DFT results

* orthorhombic Ga₅AsSb₄ (Imm2, No. 44), -1.5% uniaxial strain parallel to [100]: PBE cell length a 4.280 Å, b-axis lattice constant 21.66 Å, unit-cell parameter c 6.138 Å, theoretical density 5.313 g cm⁻³, mean nearest-neighbour (NN) spacing 2.607 Å, shortest Sb nearest-neighbour distance 2.660 Å
* tetragonal FeGa₃ (iron trigallide) (P4₂/mnm, No. 136), under biaxial strain of +1% in the (001) plane: RPBE theoretical VBM–CBM gap 0.43 eV
* Sb₂S₃ (antimony trisulfide), 2D form: PBEsol cell length a 3.800 Å, b-axis lattice constant 10.71 Å, mean nearest-neighbour (NN) spacing 2.505 Å, thickness excluding van der Waals radii 4.975 Å, shortest Sb nearest-neighbour distance 2.431 Å, distance from Sb to its farthest first-shell neighbor 2.890 Å
* CoPtGeSi (P21), -2.4% uniaxial strain along [100]: PBE atomic volume 13.8 A^3/atom